Crystal	Space group	System	Method	E_vac − E_F [eV]
GeTa3(100) surface	Pnma	-	r2SCAN	3.7
BeGa2Pt2(0001) surface	P-3m1	-	PBEsol	4.5
PtGa	Pnma	(011) surface	r2SCAN	4.4
AuRa(001) surface	Pnma	-	r2SCAN	2.3
CoMnSi4(110) surface	Cmce	spin polarisation off	r2SCAN	5.0
PdAgAu2	P4/mmm	(111) surface	r2SCAN	4.9
HfOZr(30-2) surface	P21/c	-	r2SCAN	3.2
In9O8(331) surface	Fm-3m	-	r2SCAN	4.3